When BaMnPSb (#139) is calculated with TPSS (remark: doubtful), the average DOS within approximately ±0.2 eV of the Fermi level is 0.327 states/eV per atom. When WMo₂ (#12) (+1% isotropic strain within the (001) plane) is calculated with PBE, the average DOS within approximately ±0.2 eV of the Fermi level is 0.549 states/eV per atom. When MnFe₂Pd₃ (#47) (lattice fixed to that of MnFe₂Ni₃) is calculated with PBEsol, the average DOS within approximately ±0.2 eV of the Fermi level is 1.055 states/eV per atom, the DOS spin polarization near E_F is 17.22 % and the maximum site-projected spin moment is 2.325 Bohr magnetons. When TaSnS2Se2 (P-6m2) is calculated with WC, the average DOS within approximately ±0.2 eV of the Fermi level is 0.422 states/eV per atom. We ran PBEsol on CuSi₃ (#187) (remark: doubtful) and found that its average DOS within approximately ±0.2 eV of the Fermi level is 0.360 states/eV per atom and its average band velocity magnitude at E_F is 9.951 10⁵ m/s. When HfNb₂N₃ (#139) is calculated with PBE, the average DOS within approximately ±0.2 eV of the Fermi level is 0.410 states/eV per atom. When Li₂InFeO₄ (#119) (strained +2.4% in shear between [100] and [001]) is calculated with LDA, the average DOS within approximately ±0.2 eV of the Fermi level is 0.560 states/eV per atom, the DOS spin polarization near E_F is -74.75 %, the maximum site-projected spin moment is 2.393 Bohr magnetons, the E_strained − E_unstrained is 1.213 meV atom⁻¹ and the shearing stress is 1.740 GPa. We ran MS2 on Mn3InC (Pm-3m) (on the lattice of Ti3InC) and found that its average DOS within approximately ±0.2 eV of the Fermi level is 0.519 states/eV per atom, its DOS spin polarization near E_F is -40.25 % and its maximum site-projected spin moment is 3.370 Bohr magnetons. We ran PBE on La₂NiSiS₆ (#123) and found that its average DOS within approximately ±0.2 eV of the Fermi level is 0.298 states/eV per atom. We ran PBE+rVV10L on ZrTiFe₂H₂ (#38) and found that its average DOS within approximately ±0.2 eV of the Fermi level is 0.764 states/eV per atom, its DOS spin polarization near E_F is -17.67 % and its maximum site-projected spin moment is 0.394 Bohr magnetons. We ran LAK on Th3B2C3 (P2/m) and found that its average DOS within approximately ±0.2 eV of the Fermi level is 0.289 states/eV per atom. When Fe₅Co₂Ni₃ (#10) (uniaxial [010] strain of +2%) is calculated with LDA, the average DOS within approximately ±0.2 eV of the Fermi level is 0.888 states/eV per atom, the DOS spin polarization near E_F is -58.42 %, the maximum site-projected spin moment is 2.646 Bohr magnetons, the E_strained − E_unstrained is 2.650 meV atom⁻¹ and the uniaxial stress σ (positive in tension) is 3.977 GPa. When ZrTiN₂ (#166) is calculated with PBE, the average DOS within approximately ±0.2 eV of the Fermi level is 0.408 states/eV per atom, the average band velocity magnitude at E_F is 6.627 10⁵ m/s and the total energy with respect to the C2/m structure is -1.63 meV atom⁻¹. When hexagonal WC (P-6m2) (-3% biaxial strain in the (0001) plane) is calculated with PBEsol, the average DOS within approximately ±0.2 eV of the Fermi level is 0.130 states/eV per atom, the E_strained − E_unstrained is 57.17 meV atom⁻¹ and the average in-plane stress (tensile positive) is -31.15 GPa. We ran MS2 on Zr₂CS₂ (#139) (lattice fixed to that of Ti₂CS₂) (remark: doubtful) and found that its average DOS within approximately ±0.2 eV of the Fermi level is 0.088 states/eV per atom. We ran PBEsol on Cu₂GeO₄ (#121) and found that its average DOS within approximately ±0.2 eV of the Fermi level is 0.409 states/eV per atom.